compound; symmetry; functional; result
Ti3Nb2WO14; C2/m; r2SCAN+rVV10; "shear modulus G 55 GPa; elastic modulus 144 GPa"
RhCu2Be3; P-3m1; r2SCAN meta-GGA; net magnetization 0.0 μB/atom